Q: What does DFT (PBEsol) give for tetragonal SnAl6ZnN8 (P-42m)?
A: The shear modulus (Hill average) is 100.2 GPa, the Young's modulus (Hill average) is 254.8 GPa, the elastic constant C11 is 268.8 GPa, the elastic constant C12 is 147.7 GPa and the elastic constant C13 is 148.1 GPa.

Task: estimate the PET-MAD-S 1.6 (machine-learned potential) result for Ga5AlP5As (P3m1).
Answer: mean lattice thermal conductivity at 300 K 59.62 W/(m K), lattice thermal conductivity across the c axis at 300 K 65.56 W/(m K), lattice thermal conductivity along the c axis at 300 K 47.72 W/(m K) and mean lattice thermal conductivity at 300 K with a single isotope of each element 62.17 W/(m K)

Task: estimate the PET-OMAD-S (machine-learned potential) result for rhombohedral ordered PbGeS1.5Se0.5 (R-3m) (remark: without LO-TO splitting).
Answer: top optical phonon 231 cm⁻¹

Task: estimate the DFT-LDA result for rhombohedral ordered Rb2Se0.5Te0.5 (R-3m) (remark: doubtful).
Answer: hole mass (harmonic mean over directions) 2.345 m_e

Task: estimate the DFT (PBEsol) result for monoclinic ordered Cs2CdSe0.5S1.5 (Cm).
Answer: transverse speed of sound in a polycrystal 1.232 km/s and elastic Debye temperature 126.5 K

Q: What does DFT (PBEsol) give for orthorhombic AgRhWV (Pmmm) (remark: without LO-TO splitting)?
A: The top optical phonon is 249 cm⁻¹.

Q: What does DFT (PBEsol) give for YTlS2 (R-3m) (on the lattice of YTlSe2)?
A: The calculated band gap is 1.4 eV.

Q: What does WC give for monoclinic LaBaH5 (C2/c)?
A: The calculated smallest direct gap is 1.929 eV.

Q: What does hybrid DFT (HSE06) give for tetragonal NiRh2YB (P4/mmm)?
A: The energy of formation is -0.9 eV per atom.

Q: What does hybrid DFT (HSE06) give for Cu2CdTiS4 (I-42m)?
A: The volume is 20 Å³ per atom.

Task: estimate the PET-MAD-S 1.6 (machine-learned potential) result for Ga7P3As3Sb (R3m).
Answer: volume 22 Å³ per atom

Q: What does DFT (PBEsol) give for tetragonal IrCoNbSi2 (I-4m2)?
A: The lowest optical phonon at the zone centre (negative if imaginary) is 100.4 cm⁻¹.

Task: estimate the DFT (PBEsol) result for CaMgSi (F-43m).
Answer: lowest optical phonon at the zone centre (negative if imaginary) 229.3 cm⁻¹ and birefringence (extraordinary less ordinary index) 0.000

Task: estimate the DFT (PBEsol) result for LuNiZn4 (P-6m2) (remark: without LO-TO splitting).
Answer: top optical phonon 293 cm⁻¹

Q: What does MGGAC give for monoclinic PtSnS2Se2 (C2/m) (under uniaxial strain of -0.8% in the [001] direction)?
A: The calculated band gap is 1.0 eV.

Task: estimate the HISS result for monoclinic HgCu2GeS2Te2 (C2).
Answer: calculated band gap 1.2 eV